With r²SCAN, we obtain for NaCaYCdF₈ in I4̄m2, No. 119 a heat of formation of -3.68 eV per atom.
With r2SCAN+rVV10, we obtain for the (001) surface of Hg3ZnSe4 in I-42m an ionization potential of 5.53 eV.
Calculations on the (001) surface of PtAu₂ in I4/mmm, No. 139 with the study of adsorption in HSE06 (starting from r2SCAN's structures) yield a H adsorption energy (HSE06) of -0.042 eV, a HSE06 adsorption energy of CO of -0.58 eV and a ΔE_ads(H) − ΔE_ads(CO) (HSE06) of 0.53 eV.
Calculations on the (110) surface of Ni₂TaGa in Fm3̄m, No. 225 (no spin) with r²SCAN yield an E_surf of 2.09 J m⁻².
Calculations on the (101) surface of ZrTa2Al4 in I4/mmm with r²SCAN yield an E_surf of 2.04 J m⁻².
With r²SCAN, we obtain for the (130) surface of Nb3GaC in Cmcm a ΔE_O* (r2SCAN) of -2.513 eV.
With r2SCAN+D4, we obtain for ScGeSe₃ in Cmc2₁, No. 36 a volume per atom of 24.1 Å³/atom.
Calculations on Sc₄In₂O₉ in P3̄c1, No. 165 with r²SCAN yield a degree of elongation of the equilibrium particle shape of 1, a Wulff shape flatness of 1.01, a Wulff area fraction of the main facet family of 56 %, a Wulff-averaged surface energy of 1.44 J m⁻², an E_form (5 nm NP) of -3.003 eV per atom and a sphericity of the Wulff shape of 0.93.
With r²SCAN, we obtain for monazite lanthanum orthophosphate a net magnetization of 0.00 Bohr magnetons per atom.
Calculations on CaPd₃Si₂ in C2/m, No. 12 with r²SCAN yield a net magnetization of 0.00 Bohr magnetons per atom.
With r²SCAN, we obtain for Pt₂Ga₂Al in P3̄m1, No. 164 a compression modulus of 162 GPa.
With r²SCAN, we obtain for BaSr2PbF8 in I4/mmm a calculated energy band gap of 5.80 eV.
Calculations on CaGa₄O₇ in C2/c, No. 15 with an optimally tuned hybrid (PBE-based, with a spin-orbit correction) yield a calculated energy difference ΔEg between the smallest direct and fundamental band gaps using the optimally tuned (OT) hybrid of 0.00 eV.
Calculations on the (201) surface of AgHgSe in C2/m, No. 12 with PET-MAD, on structures that it relaxed and DFT didn't (remark: on (201), S next to Ag and Hg, H to Se) yield an Ea(H₂S(g) dissociative adsorption, MLIP//MLIP) of 0.69 eV, an activation energy for H₂S* dissociation (ML potential energies and geometries) of 1.09 eV, a MLIP transition-state energy for H₂S dissociation on MLIP-relaxed structures of 0.69 eV and a co-adsorption energy of neighbouring H₂S fragments from a machine-learning interatomic potential at its own optimised geometries of 0.41 eV.
Calculations on La₂AlTe in Cmcm, No. 63 with HSE yield a calculated energy band gap of 0.00 eV.
Calculations on the (101̄4) surface of calcite-type ferric borate with r2SCAN+U yield an E_surf of 0.86 J m⁻².